Calculated properties

CuCo₂O₄ spinel, neutral F in an interstitial position (Fᵢ), supercell of 28 atoms by HSE12s → net spin moment of the cell 5 μB, largest spin moment on one atom 1.138 μB
Ba2Sc2O5 (P4/mmm), Y substituting for Ba (8-fold site), 1 in 8 by HSE06 (remark: doubtful) → net spin moment of the cell 0.500 μB, largest spin moment on one atom 0.019 μB
breyite (CaSiO₃), Bi incorporated on the Si sublattice (Bi_Si) (site 1 of 3), site fraction 1/6 by GGA-PBEsol → net spin moment of the cell 1 μB, largest spin moment on one atom 0.268 μB
ZrGeO₄ (C2/c), In incorporated on the Ge sublattice (In_Ge), site fraction 1/4 by GGA-PBEsol (remark: doubtful: it relaxed to a cell whose proportions differ from the given one's by over 8%) → net spin moment of the cell 1 μB, largest spin moment on one atom 0.087 μB